Calculated properties

| Compound | Symmetry | Theory | Remark | K0 [GPa] |
|---|---|---|---|---|
| CsAgI2 | P4/nmm, No. 129 | PET-MAD-S 1.6 (machine-learned potential) | - | 12 |
| BaCa2Ag | P4/mmm | DFT-PBEsol | - | 20 |
| B2AsSb | R3m, No. 160 | DFT (r2SCAN) | - | 119 |
| Hf2Ta3VC4 | C2, No. 5 | DFT-PBEsol | doubtful: it relaxed to a cell whose proportions differ from the given one's by over 8% | 222 |
| La5Ga | Cmmm | PET-OMat-S (machine-learned potential) | - | 31 |
| NbPt2 | I4/mmm, No. 139 | MACE-MPA-0 (machine-learned potential) | - | 244 |
| NbRuAl | P-6m2, No. 187 | DFT-PBEsol | - | 202 |
| SrGe2S3 | P-3m1, No. 164 | PET-OMat-S (machine-learned potential) | - | 58 |
| Cs4Au3Ag | Pmm2, No. 25 | MACE-MPA-0 (machine-learned potential) | - | 12 |
| Sr2CaInN | P4/mmm, No. 123 | HSE12s | - | 43 |
| V3Nb5 | P4/mmm | DFT-PBEsol | - | 184 |
| OsPdSb | F-43m, No. 216 | hybrid DFT (HSE06) | - | 185 |
| Zn6SnO8 | Fm-3m, No. 225 | PBEsol+U | - | 152 |
| InBiS3 | Pnma | MACE-MPA-0 (machine-learned potential) | - | 20 |
| BaIn2Se2Te2 | Cccm, No. 66 | DFT-PBEsol | - | 23 |
| NbTa2 | Fd-3m, No. 227 | DFT-PBEsol | - | 196 |
| Pt2CuIn | Cmmm, No. 65 | PET-MAD-S 1.6 (machine-learned potential) | - | 161 |
| AlWO4 | Cmmm, No. 65 | DFT-PBEsol | - | 254 |
| HfTaWMo | Cmm2 | PET-OMat-S (machine-learned potential) | - | 188 |
| Sr2AgZn | Amm2 | PET-OMAD-S (machine-learned potential) | - | 27 |
| KRbPdH2 | Cmcm | MACE-MPA-0 (machine-learned potential) | - | 18 |
| Ru3IrNi2 | P3m1, No. 156 | hybrid DFT (HSE06) | - | 302 |
| HgSn2ZnSe4 | C2/m, No. 12 | DFT-PBEsol | - | 58 |
| Si4Se7S | P3m1, No. 156 | PET-OMat-S+D3(BJ) (machine-learned potential) | - | 49 |